{"formula": "monoclinic HfO2", "case": "Ba-on-Hf substitution neighboring a Ti-on-Hf substitution, charge -3, spin 1/2, about C1 symmetry, nucleus: Ti with 6 O at 1.83 to 2.24 Å, part of the defect and with the most spin", "xc": "PBEsol on HSE06 geometries", "remark": "transition-metal guests' couplings missed their lab check; the orbital term is left out, and may be large", "axial ⁴⁷Ti hyperfine coupling b (A∥ = a + 2b) [MHz]": 15.0}